Calculated properties

| formula | space group | case | functional | result |
|---|---|---|---|---|
| titanium cobalt silicide (TiCoSi) | No. 189 | Ag_Co, 1 in 9 | HSE06 | substitution energy 1.5 eV |
| Y3Ge2Si2 | No. 12 | (001) surface, 20.0 Å film | HSE06 | density of states within about 0.2 eV of the Fermi level 0.351 states/eV per atom |